MoSeS/WTe2 vdW heterojunction / HSE06 with r²SCAN's spin-orbit shift / computed band gap of the bottom layer: 1.14 eV / computed band gap of the top layer: 1.94 eV
trigonal Ti2O (0001)/hexagonal MoTe2 (0001) interface / r²SCAN+rVV10 (remark: this method failed a lab check: work of separation) / work of separation: 1.73 J/m²
cubic NdSe (100)/3R-CuCrO2 (1-102) interface / r²SCAN+rVV10 / minimum interfacial distance: 2.43 angstrom / interface dipole potential step ΔV: -1.07 eV
Ru2Si/Si (001) Schottky contact / r2SCAN / γ_int: 0.0405 J/m²
TiN/BeTe (110) Schottky contact / r²SCAN with HSE06 band edges (remark: this method failed a lab check: a barrier's change between two contacts on one III–V crystal; this method failed a lab check: a barrier's change between two nitrides or other such compounds on Si or Ge) / Ec − EF at the interface: 2.06 eV / EF − Ev at the interface: 0.346 eV
α-GaF3 (01-12)/polar orthorhombic ZrO2 (100) interface / r²SCAN+rVV10 / work of separation: 2.16 J/m² / minimum interfacial distance: 1.89 angstrom / interface dipole potential step ΔV: 2.77 eV
HfC on ZnTe(001) / r²SCAN with HSE06 band edges (remark: this method failed a lab check: a barrier's change between two contacts on one III–V crystal; this method failed a lab check: a barrier's change between two nitrides or other such compounds on Si or Ge) / Ec − EF at the interface: 0.755 eV / EF − Ev at the interface: 1.20 eV
cubic HfN (100)/hexagonal BeO (11-20) interface / r²SCAN+rVV10 / minimum interfacial distance: 1.85 angstrom / interface dipole potential step ΔV: -0.944 eV
Ni4Be2Zn (I4mm) / r2SCAN / net spin moment: 0.02 μ_B/atom
Cd3InNS3 (Pmn21) / r²SCAN+rVV10 / mean atomic volume: 22.4 Å^3/atom
ErZrIr6 (P4/mmm), partner: Cu(001) / r²SCAN+rVV10 / work of adhesion to Cu(001) (r2SCAN+rVV10): 4.03 J/m² / Wad/W_coh with Cu(001) (r²SCAN+rVV10): 0.99
Pt3InSn (R-3m) / r2SCAN / shear modulus: 59 GPa / E-modulus: 158 GPa
CsK2YNb2O8 (P3m1) / G0W0@r²SCAN (with r²SCAN's spin-orbit coupling added) / computed lowest direct G₀W₀ quasiparticle gap including SOC: 6.82 eV / computed energy of the minimum direct gap above Eg in G₀W₀ with SO coupling: 0.07 eV
FeCo3Si8 (Pm-3m) / r2SCAN / ρ: 5.03 g cm⁻³ / energy relative to competing phases: 54 meV atom⁻¹ / cohesion energy: 5.00 eV/atom / total density of states (TDOS) at EF: 0.49 per eV per atom
cubic LiCl (100)/cubic YN (100) interface / r²SCAN+rVV10 / work of separation: 1.07 J/m² / minimum interfacial distance: 2.27 angstrom / interface dipole potential step ΔV: 1.50 eV
F-43m CuBr(110) on I-42d CuAlSe2(101), fit 2 / r²SCAN+rVV10 with HSE06 band edges / valence band step from the substrate to the film: -0.201 eV / conduction band step from the substrate to the film: -0.323 eV
MAX-phase Ti2GaN (0001) on top of 4H SiC (10-10) / r²SCAN+rVV10 with HSE06 band edges (remark: this method failed a lab check: a barrier's change between two metals on one substrate) / Ec − EF at the interface: 1.39 eV / EF − Ev at the interface: 1.75 eV
Im-3m Mo(110) on Cmcm ScGe2(010) / r²SCAN+rVV10 / work of separation: 4.50 J/m² / minimum interfacial distance: 2.53 angstrom / work function of the film minus that of the substrate: -0.533 eV
cubic MgSe (100)/orthorhombic Bi2MoO6 (100) interface / r²SCAN+rVV10 / work of separation: 1.10 J/m² / minimum interfacial distance: 1.96 angstrom / interface dipole potential step ΔV: -0.513 eV
rhombohedral Sr3P2O8 (0001) grown on C54 RuAl2 (001) / r²SCAN+rVV10 with HSE06 band edges / valence band step from the substrate to the film: -4.21 eV / conduction band step from the substrate to the film: 2.73 eV
Pn-3m Ag2O(110) on Pm-3m LaAlO3(110) / r²SCAN+rVV10 / work of separation: 1.19 J/m² / minimum interfacial distance: 2.21 angstrom / interface dipole potential step ΔV: -0.421 eV
CsCl-type TbMg (110)/rhombohedral Ga2O3 (01-12) interface / r²SCAN+rVV10 (remark: this method failed a lab check: work of separation) / work of separation: 2.68 J/m²
AuGa2 on GaAs(110) / r2SCAN / γ_int: 1.02 J/m²
Al0.8125Ga0.1875N/Al0.9375Ga0.0625N on AlN(0001) / HSE06 with spin–orbit coupling / conduction band step from the first layer to the second layer: 0.245 eV / computed band gap of the first layer: 5.18 eV / computed band gap of the second layer: 5.47 eV